Computed values

HSE06 predicts that the (110) surface of FePt4Zn (space group P4/mmm) (7.7 Å film) has a work function φ of 5.00 eV.
MS1 predicts that a (010)-oriented CaPtSi surface (space group P2$_1$/c) (5.7 Å slab) has a work function φ of 3.48 eV.
HSE06 gives a (100)-oriented ordered PbSe$_{0.4}$Te$_{0.6}$ surface (space group I4/mmm) (6.7 Å slab) (remark: doubtful) a work function φ of 4.33 eV.
PBEsol predicts that a (11$\bar{2}$0)-oriented InNiO$_3$ surface (space group R3c) (10.4 Å slab) has a work function φ of 5.76 eV.